Calculated properties

At the r2SCAN level, HfTiV2Si4 (Pmmm) shows an average DOS within approximately ±0.2 eV of the Fermi level of 0.614 states/eV per atom.
At the MS0 level, intermetallic Ti₈Ir (I4/mmm, #139) (at 12 GPa) shows an average DOS within approximately ±0.2 eV of the Fermi level of 1.535 states/eV per atom.
At the LDA (VWN) level, Cu₂SbSn (Cmmm, #65) shows an average DOS within approximately ±0.2 eV of the Fermi level of 0.391 states/eV per atom and an average Fermi velocity of 10.19 10⁵ m/s.
According to BLYP, intermetallic Ag₆ZnGa (P6̄m2, #187) (remark: doubtful: the k-mesh, or the interpolation on it, may be too coarse) has an average DOS within approximately ±0.2 eV of the Fermi level of 0.291 states/eV per atom.